Relaxed structures from a DFT study of an N vacancy near the interface of SiO2 on the polar faces of Al0.25Ga0.75N

They can include metastable forms and reference structures, such as a clean host or a free molecule. Learned potentials proposed many of the starting structures, and made any amorphous part.

A periodic cell (Al40Ga118H12N149O146Si66, charge -1), relaxed in HSE06:
531
Lattice="11.0371 11.4701 0 -11.9201 11.4701 0 0.8757 -0.6175 24.9292" pbc="T T T"
N 2.291 8.837 0.441
N 1.845 20.303 0.445
N -3 7.179 0.499
N -3.44 18.651 0.499
N -6.875 11.053 0.59
N 4.605 11.057 0.589
N -2.095 4.155 0.683
N 3.281 5.712 0.712
N 0.146 6.442 0.696
N -6.069 7.922 0.686
N 5.412 7.925 0.686
N -2.536 15.625 0.679
N -5.695 16.358 0.742
N 5.784 16.356 0.742
N 2.839 17.18 0.715
N -0.296 17.91 0.7
N 1.016 3.387 0.849
N -0.737 9.557 0.837
N -3.718 10.313 0.843
N 7.762 10.316 0.846
N 0.576 14.858 0.846
N -1.182 21.027 0.844
N -1.127 1.134 0.935
N -10.062 11.875 0.874
N 1.423 11.88 0.861
N -1.566 12.604 0.931
N -4.718 13.369 0.867
N 6.762 13.369 0.87
N -7.807 14.16 0.958
N 3.674 14.158 0.951
Ga -1.2 7.707 1.23
Ga -7.401 9.288 1.214
Ga 4.079 9.292 1.214
Ga -3.908 16.875 1.249
Ga -1.641 19.176 1.234
Ga -0.343 4.695 1.332
Ga -3.469 5.403 1.253
Ga 1.906 7.029 1.256
Ga -4.279 8.505 1.309
Ga 7.201 8.508 1.311
Al 1.038 10.06 1.274
Ga -5.148 11.549 1.348
Ga -8.196 12.311 1.311
Ga 3.285 12.313 1.315
Ga -0.783 16.162 1.332
Ga 1.464 18.493 1.262
Al 0.593 21.525 1.28
Ga 2.768 3.971 1.421
Al 5.003 6.168 1.372
Al -2.01 10.85 1.42
Al 9.467 10.851 1.43
Ga 6.331 11.552 1.354
Ga -2.931 13.861 1.4
Ga 8.546 13.861 1.407
Ga 2.33 15.437 1.423
Al 4.561 17.633 1.376
Al 0.572 1.65 1.461
Al 0.135 13.12 1.456
Ga -6.031 14.636 1.498
Ga 5.447 14.635 1.502
N -3.474 5.438 3.238
N 1.948 7.005 3.24
N -1.231 7.71 3.202
N -4.348 8.475 3.25
N -7.396 9.215 3.212
N 4.083 9.219 3.21
N 1.079 9.976 3.189
N -3.912 16.913 3.232
N 1.509 18.47 3.247
N -1.67 19.181 3.206
N 0.637 21.442 3.196
N 0.602 1.639 3.321
N -0.337 4.684 3.275
N 4.982 6.211 3.27
N 7.133 8.478 3.253
N -2.063 10.787 3.29
N 9.417 10.788 3.301
N -5.175 11.553 3.294
N 6.304 11.554 3.298
N -8.219 12.318 3.282
N 3.262 12.318 3.279
N 0.164 13.109 3.315
N -2.976 13.873 3.337
N 8.501 13.871 3.345
N -0.775 16.153 3.273
N 4.541 17.675 3.275
N 2.782 3.993 3.353
N -6.038 14.671 3.407
N 5.44 14.667 3.409
N 2.345 15.458 3.352
Ga -0.725 9.493 3.841
Ga -1.166 20.962 3.849
Ga 1.005 3.436 3.937
Ga -2.115 4.203 3.921
Al 3.237 5.743 3.901
Ga 0.14 6.474 3.862
Ga -2.995 7.21 3.883
Al -6.082 7.973 3.86
Al 5.396 7.981 3.861
Al 2.36 8.75 3.869
Ga -3.847 10.265 3.898
Ga 7.629 10.269 3.906
Ga -6.932 11.009 3.908
Ga 4.545 11.013 3.916
Ga -9.995 11.789 3.868
Ga 1.488 11.791 3.872
Ga -1.624 12.588 3.904
Ga 9.851 12.59 3.916
Ga -7.825 14.12 3.939
Ga 0.569 14.905 3.939
Ga -2.553 15.675 3.914
Al -5.626 16.439 3.915
Al 5.849 16.43 3.928
Al 2.797 17.204 3.911
Ga -0.3 17.941 3.866
Ga -3.434 18.683 3.883
Al 1.918 20.214 3.872
Ga -4.738 13.338 3.959
Ga 6.736 13.338 3.973
Ga 3.655 14.115 3.952
N 3.202 5.744 5.8
N 0.156 6.439 5.831
N -2.997 7.227 5.828
N -6.098 8.005 5.766
N 5.38 8.014 5.769
N 2.375 8.723 5.789
N -0.747 9.497 5.782
N -3.898 10.295 5.848
N -10.015 11.799 5.815
N 1.47 11.8 5.812
N -1.643 12.576 5.83
N 9.837 12.579 5.846
N -5.627 16.432 5.806
N 5.846 16.416 5.822
N 2.762 17.202 5.811
N -0.285 17.91 5.834
N -3.433 18.703 5.829
N 1.931 20.19 5.795
N -1.183 20.971 5.793
N 0.966 3.441 5.865
N -2.07 4.204 5.863
N 7.584 10.299 5.855
N -6.918 10.994 5.871
N 4.562 10.994 5.873
N -4.766 13.301 5.89
N 6.709 13.298 5.903
N -7.839 14.111 5.878
N 3.641 14.1 5.884
N 0.53 14.914 5.862
N -2.51 15.678 5.855
Ga 0.575 1.62 6.44
Al -0.331 4.688 6.444
Al 1.897 6.971 6.407
Ga -1.216 7.723 6.427
Al -7.367 9.234 6.431
Al 4.109 9.245 6.443
Ga 1.017 10.014 6.418
Ga -2.09 10.776 6.408
Ga 9.388 10.775 6.418
Ga 0.135 13.09 6.433
Ga -2.973 13.862 6.438
Al -0.767 16.154 6.443
Al 1.458 18.428 6.412
Ga -1.653 19.194 6.432
Ga 0.58 21.481 6.423
Ga 2.751 3.952 6.452
Ga -3.44 5.446 6.512
Ga 4.978 6.234 6.494
Ga -4.339 8.492 6.479
Ga 7.142 8.496 6.481
Al -5.19 11.546 6.462
Al 6.282 11.544 6.478
Ga -8.251 12.303 6.463
Ga 3.232 12.299 6.499
Ga 8.495 13.86 6.454
Ga -6.057 14.649 6.484
Ga 5.408 14.633 6.531
Ga 2.318 15.401 6.481
Ga -3.874 16.921 6.507
Ga 4.537 17.695 6.506
N -0.335 4.656 8.326
N 1.895 6.945 8.308
N -7.337 9.204 8.341
N -2.106 10.765 8.334
N 9.384 10.766 8.345
N -0.779 16.128 8.322
N 1.458 18.405 8.311
N 0.601 1.579 8.378
N 2.779 3.91 8.39
N -1.258 7.733 8.363
N -4.386 8.463 8.438
N 7.098 8.464 8.436
N 4.14 9.217 8.357
N 1.003 10.055 8.364
N -5.207 11.566 8.353
N 6.266 11.554 8.365
N -8.286 12.343 8.426
N 3.203 12.319 8.45
N 0.147 13.055 8.35
N 8.485 13.845 8.37
N -2.99 13.853 8.35
N -6.097 14.687 8.437
N 2.347 15.348 8.416
N -1.69 19.213 8.37
N 0.578 21.537 8.389
N -3.489 5.42 8.457
N 5.021 6.222 8.48
N 5.376 14.657 8.485
N -3.927 16.897 8.456
N 4.585 17.688 8.492
Ga 0.082 6.456 8.922
Ga 2.339 8.751 8.883
Ga -1.655 12.565 8.935
Ga 9.819 12.566 8.938
Al -7.836 14.142 8.943
Ga -0.359 17.918 8.919
Ga 1.908 20.201 8.884
Ga 0.995 3.388 9.016
Ga -2.107 4.155 9.014
Ga 3.237 5.681 9.038
Ga -0.792 9.511 8.986
Ga -3.873 10.268 8.975
Ga 7.6 10.276 8.989
Ga -6.949 11.005 8.993
Al -10.026 11.827 8.957
Al 1.446 11.831 8.986
Ga -4.75 13.365 9.007
Ga 0.552 14.843 9.023
Ga -2.543 15.624 9.013
Ga 2.806 17.119 9.047
Ga -1.221 20.984 8.998
Ga -3.015 7.212 9.09
Al -6.09 7.978 9.14
Al 5.389 7.983 9.127
Ga 4.53 11.021 9.052
Ga 6.722 13.328 9.051
Al 3.629 14.088 9.084
Al -5.636 16.409 9.139
Ga -3.451 18.691 9.086
Al 5.841 16.389 9.157
N 0.12 6.487 10.84
N 2.298 8.719 10.832
N 1.302 11.809 10.809
N -1.726 12.585 10.832
N 9.823 12.584 10.837
N -7.871 14.16 10.799
N -0.327 17.956 10.836
N 1.868 20.158 10.83
N -2.078 4.101 10.927
N -3.863 10.28 10.888
N 7.664 10.268 10.882
N -10.018 11.831 10.902
N -4.716 13.367 10.943
N 3.612 14.152 10.91
N -2.532 15.57 10.928
N 0.964 3.306 10.959
N 3.158 5.724 11.027
N -2.999 7.218 11.025
N -0.813 9.516 10.968
O 4.661 10.794 10.982
N -7.003 10.983 10.987
N 6.789 13.304 10.983
N 0.496 14.769 10.957
N 2.729 17.199 11.023
N -3.427 18.688 11.025
N -1.183 21.021 10.983
N 5.324 8.01 11.08
N -6.167 8.052 11.112
N -5.641 16.386 11.105
N 5.863 16.392 11.111
Al 1.832 6.973 11.197
Ga 0.987 10.06 11.24
Al 1.392 18.413 11.177
Ga -8.22 12.394 11.305
Ga 0.611 21.492 11.327
Al 0.5 1.544 11.496
Ga -0.311 4.674 11.509
Ga -2.123 10.83 11.483
Ga 9.384 10.829 11.477
Ga -5.188 11.577 11.506
Al 0.027 12.977 11.468
Al -2.959 13.83 11.536
Al 8.541 13.829 11.522
Ga -0.753 16.13 11.508
Ga 7.171 8.527 11.622
Ga -6.119 14.543 11.602
Ga 5.359 14.517 11.589
Ga 2.709 3.883 11.662
Ga -3.345 5.398 11.694
Ga -1.217 7.719 11.705
Ga -4.305 8.527 11.661
Al 3.95 9.241 11.667
Al -7.56 9.275 11.681
Ga 2.275 15.328 11.66
Ga -3.789 16.867 11.682
Ga -1.64 19.188 11.701
Ga 4.945 6.209 11.81
Ga 6.387 11.558 11.803
Ga 4.508 17.666 11.804
Ga 3.041 12.492 12.291
O 0.23 0.965 13.114
O -0.272 12.422 13.095
O -6.664 13.624 13.125
H 2.776 3.767 13.186
O -0.049 5.161 13.235
H -0.971 7.852 13.217
O 3.089 9.207 13.216
O -8.566 9.446 13.18
O -2.662 13.62 13.233
O 5.135 13.622 13.201
O 8.868 13.652 13.219
H 2.183 15.375 13.191
O -0.543 16.679 13.222
H -1.441 19.369 13.216
O -5.051 11.352 13.269
O -2.717 5.335 13.396
O -3.96 8.911 13.422
O 7.366 8.995 13.394
O -3.214 16.784 13.399
O 4.953 6.194 13.646
O 9.029 11.101 13.574
O 4.531 17.633 13.643
O -2.443 11.062 13.7
Si 7.375 10.557 13.774
Si -1.651 12.571 13.912
Si 9.858 12.585 13.891
Si -4.007 10.402 14.01
Si -1.327 5.272 14.199
Si -1.814 16.752 14.192
Si -6.568 13.863 14.716
Si 4.945 13.97 14.749
Si 3.21 9.248 14.835
Si -8.347 9.324 14.803
O -5.458 15.047 14.921
O -7.22 10.43 15.048
O 4.304 10.41 15.037
O 6.047 15.138 14.986
Si 4.314 6.348 15.116
O -7.82 7.865 15.141
O 3.415 14.379 15.07
Si 3.861 17.866 15.089
O -1.218 4.018 15.217
O -1.26 6.561 15.218
O -8.071 14.22 15.209
O -1.665 15.506 15.21
O -1.775 18.053 15.197
O 3.094 5.265 15.274
O 3.675 7.806 15.323
O 6.895 10.792 15.301
O 2.6 16.843 15.289
O -0.797 1.471 15.421
O -1.226 12.964 15.424
O -4.555 10.466 15.54
O 1.263 3.232 15.655
O -6.063 12.652 15.657
O 0.823 14.753 15.659
Si 2.782 3.778 15.838
O -9.641 9.539 15.775
O 1.897 9.538 15.773
O 5.269 12.747 15.754
Si 2.335 15.327 15.799
Si -6.03 11.066 15.916
Si 5.421 11.159 15.904
Si -0.305 2.944 15.968
Si -0.743 14.437 15.959
O -3.531 5.59 16.077
O -4.008 17.005 16.055
Si -4.64 15.502 16.232
Si 6.868 15.57 16.285
O 5.328 6.284 16.406
O -6.184 6.368 16.408
Si -2.358 6.694 16.379
Si -2.867 18.144 16.367
O -2.737 8.275 16.566
O 8.66 8.256 16.576
O -0.508 9.716 16.703
O -1.011 21.165 16.699
O -3.588 14.402 16.77
O 7.89 14.434 16.804
Si 1.034 9.422 17.146
Si 0.535 20.888 17.149
O 3.047 3.825 17.414
Si -1.945 9.419 17.405
Si 9.468 9.402 17.401
O -6.408 10.674 17.43
O 5.185 10.669 17.413
O 2.673 15.326 17.365
O -5.724 15.582 17.444
O -1.116 14.498 17.549
O 5.773 15.667 17.48
O -0.671 3.017 17.558
O -2.854 10.734 17.699
O 8.552 10.72 17.694
Si 5.777 5.625 17.826
Si -5.704 5.71 17.828
O -1.819 6.258 17.845
O -2.294 17.713 17.821
O 1.122 7.98 17.938
O 0.65 19.448 17.938
Si -2.201 2.943 18.125
Si -2.649 14.398 18.098
O -10 10.568 18.203
O 1.533 10.566 18.21
O 7.074 6.226 18.637
O -4.391 6.296 18.637
Si 2.785 16.122 18.744
Si 3.205 4.631 18.779
O 4.514 5.59 18.821
O 4.067 17.118 18.819
O -1.542 8.92 18.897
O -2.835 13.045 18.941
O 8.655 13.047 18.947
O 1.483 17.061 18.937
O -2.031 20.384 18.89
O 1.927 5.599 18.974
Si -2.863 5.79 18.995
Si -6.432 11.086 18.984
Si 5.063 11.095 18.966
Si -3.353 11.53 19.044
Si -3.31 17.227 18.986
O -2.658 4.177 19.089
Si 8.109 11.539 19.051
O 4.101 12.396 19.108
O -3.105 15.619 19.074
O -7.363 12.403 19.173
Si 1.478 7.117 19.285
O -4.924 11.517 19.311
O 6.544 11.57 19.348
Si 1.024 18.573 19.273
Si -10.182 11.11 19.73
Si 1.326 11.122 19.728
O 3.397 3.448 19.846
O -6.927 9.778 19.832
O 4.563 9.786 19.807
O 2.984 14.928 19.799
O 2.136 1.189 19.945
O 1.709 12.677 19.936
O 2.724 7.868 19.983
O 2.27 19.321 19.977
Si -8.313 13.345 20.102
Si 3.187 13.354 20.061
Si -1.428 9.847 20.223
Si 10.024 9.833 20.219
O -0.199 10.878 20.164
O 11.252 10.867 20.167
O 0.238 6.922 20.338
O -2.727 10.78 20.34
O 8.731 10.773 20.339
O -0.212 18.369 20.33
O -2.415 6.479 20.377
O -2.859 17.922 20.365
Si -8.134 9.14 20.713
Si 3.365 9.157 20.712
O -9.27 10.286 20.776
O 2.238 10.311 20.785
Si -1.15 7.147 21.127
Si -1.602 18.597 21.117
O -1.297 8.739 21.371
O -1.754 20.19 21.359
O -7.603 13.38 21.548
O 3.926 13.382 21.493
O -6.14 11.23 22.113
O 5.337 11.221 22.114
O -7.823 8.682 22.249
O 3.674 8.691 22.246
O -1.285 6.498 22.645
Si -6.688 12.638 22.622
Si 4.801 12.641 22.602
O -1.735 17.958 22.638
O 5.362 4.213 23.217
O 1.591 7.308 23.23
O -5.324 8.633 23.17
O 6.166 8.637 23.171
O 4.916 15.672 23.225
O 1.136 18.774 23.237
O 0.012 4.26 23.293
O 2.76 4.71 23.337
O -0.432 15.727 23.29
O 2.317 16.177 23.339
O -1.286 1.919 23.381
O -2.696 4.111 23.377
O -4.06 6.262 23.397
O -5.498 13.42 23.399
O -1.732 13.386 23.381
O 5.994 13.416 23.382
O -3.14 15.577 23.375
O -4.5 17.735 23.398
O 1.539 0.873 23.514
O 4.687 6.618 23.541
Si 2.717 8.388 23.541
Ga -5.471 10.368 23.536
Ga 6.012 10.371 23.54
O 1.093 12.342 23.504
O 4.244 18.081 23.541
Si 2.263 19.852 23.547
O -2.746 8.335 23.554
O 8.742 8.338 23.557
O 10.327 10.355 23.648
O -3.729 10.907 23.581
O 7.754 10.91 23.583
Ga 1.193 5.573 23.672
Si -2.505 6.755 23.689
O -9.479 9.859 23.674
O 2.012 9.865 23.665
O -1.155 10.353 23.651
O 3.668 12.146 23.729
Ga -4.902 15.196 23.725
Ga 6.578 15.192 23.725
Ga 0.749 17.037 23.676
Si -2.946 18.227 23.689
Si -1.273 3.462 23.796
Si 4.208 5.084 23.839
Si -5.32 7.229 23.839
Si 6.162 7.233 23.84
O -7.802 12.116 23.758
Si -1.717 14.93 23.794
Si 3.765 16.549 23.843
Ga -0.208 0.598 23.886
Ga -0.65 12.066 23.882
Si -2.629 9.855 24.008
Si 8.854 9.858 24.011
Si -9.215 11.408 24.047
Si 2.268 11.417 24.033
H 0.086 9.036 24.747
H 1.917 2.747 24.755
H -3.884 12.721 24.773
H 7.597 12.721 24.776
H 1.48 14.22 24.752
H -0.36 20.509 24.754
H -6.831 13.581 24.876
H 4.645 13.578 24.869
